{"compound": "AuAlSn", "space_group": "P42/mmc, No. 131", "system": "1/1 superlattice", "method": "WC", "elastic Debye temperature [K]": 168.6}
{"compound": "TiNbBi", "space_group": "P4/nmm", "method": "rev-vdW-DF2", "remark": "doubtful: it includes the strain energy of another functional's geometry", "energy of formation [eV/atom]": 0.0}
{"compound": "Ti6TeS", "space_group": "Amm2, No. 38", "system": "1/1 superlattice", "method": "GGA-PBEsol", "density of states within about 0.4 eV of the Fermi level [states/eV per atom]": 0.914}
{"compound": "SrNi2Ge", "space_group": "R-3m, No. 166", "method": "SOGGA", "density of states within about 0.4 eV of the Fermi level [states/eV per atom]": 0.637}